* a shorted capacitor of tetragonal (P4mm) PbTiO3 (001) on SrO-ended SrRuO3(001) and under Pd(001), 17 cation planes thick, ending in TiO2, cubic perovskite SrRuO3 and fcc Pd strained to fit the film, abrupt single-domain model, polarized away from the top interface, at the interface that the polarization points toward: r2SCAN+rVV10 (remark: not checked against measurements) surface density of contacts between the film's Ti and the electrode's O 6.6 per nm², minimum d(Ti–O) across the interface (film Ti, electrode O) 1.80 Å, average Ti–O contact length (Ti in the film, O in the electrode) 1.80 Å, surface density of contacts between the film's O and the electrode's Sr 26.6 per nm², minimum d(O–Sr) across the interface (film O, electrode Sr) 2.98 Å, average O–Sr contact length (O in the film, Sr in the electrode) 2.98 Å